First-principles data

With OFR2, we obtain for Ni3PdPt2 (P2/m, #10) (at the lattice parameters of Co2PdNi3) a DOS within ~0.2 eV of EF of 1.352 states/eV per atom, a spin polarization ratio near the Fermi energy of -40.53 % and a largest single-site spin moment (m_max) of 0.627 μ_B.